1. carbon–tellurium neutral-atom pair in isolation, lowest electronic state found, unrestricted calculation: scalar-relativistic CCSD(T) (remark: unlike r2SCAN's) number of spin-up minus spin-down electrons with the atoms 1 Å apart 0.00
2. an isolated pair of neutral Na and Pb atoms, lowest electronic state found, spin-unrestricted: scalar-relativistic r²SCAN number of spin-up minus spin-down electrons with the atoms 0.6 Å apart 1, number of spin-up minus spin-down electrons with the atoms 0.7 Å apart 1, number of spin-up minus spin-down electrons with the atoms 0.8 Å apart 1, number of spin-up minus spin-down electrons with the atoms 0.9 Å apart 1, number of spin-up minus spin-down electrons with the atoms 1 Å apart 1, number of spin-up minus spin-down electrons with the atoms 1.1 Å apart 3